| crystal | space group | functional | remark | heat of formation [eV per atom] |
|---|---|---|---|---|
| Ba2Sb2O7 | Cmcm | AM05 | doubtful: it includes the strain energy of another functional's geometry | -1.88 |
| Ti4Ni2O | Fd-3m | PBEsol | - | -1.13 |
| BaIn2Pt | Cmcm | PET-OMat-S (machine-learned potential) | - | -0.64 |
| Al5In3Sb4As4 | Cm | SevenNet-l3i5+D3(BJ) (machine-learned potential) | - | -0.01 |
| BaLaSi2Zn2 | P-3m1 | r2SCAN+SOC | - | -0.60 |
| Ga2SSe | R3m | LDA | doubtful: it includes the strain energy of another functional's geometry | -0.63 |
| As4Ge6PSb | Cm | r2SCAN+D3(BJ) | - | -0.01 |
| AlSr2Zn3 | P-6m2 | HSE06 | doubtful: it includes the strain energy of another functional's geometry | -0.21 |
| MoSiTi | Pnma | r2SCAN | - | -0.66 |
| CuHf4Rh | P4/mmm | PET-OMAD-S (machine-learned potential) | - | -0.38 |
| PtBi2Se | R-3m | SevenNet-0 (machine-learned potential) | doubtful: it relaxed to a cell whose proportions differ from the given one's by over 8% | -0.25 |
| hafnium indium carbide | R3m | HSE06 | doubtful: it includes the strain energy of another functional's geometry | -0.79 |
| C2N3Sc8 | C2/m | PET-OMAD-S (machine-learned potential) | - | -1.20 |
| AsS4Y | P-1 | r2SCAN+D3(BJ) | - | -1.10 |
| InZnZr2 | Pmmm | HSE06 | doubtful: it includes the strain energy of another functional's geometry | -0.32 |
| MgLa2SiO6 | I4/m | HSE06 | - | -3.33 |
| GeO4Si3Sr12 | Pm | r2SCAN | - | -1.53 |
| Hg8SSe3Te4 | C2 | MACE-MPA-0 (machine-learned potential) | - | -0.19 |
| O6RaSb2 | P-31m | r2SCAN+D4 | - | -2.09 |
| RaPtBr3Cl3 | Cm | PET-MAD-S 1.6 (machine-learned potential) | - | -1.41 |
| CdCs2Pb | Cmcm | PET-OMat-S (machine-learned potential) | - | -0.19 |
| BaMn2C2 | I4/mmm | SevenNet-0 (machine-learned potential) | - | -0.15 |
| Au6Ba2In3Tl3 | Pm | HSE06 | - | -0.43 |
| CdPb2S3 | Cmcm | PET-OMAD-S (machine-learned potential) | - | -0.53 |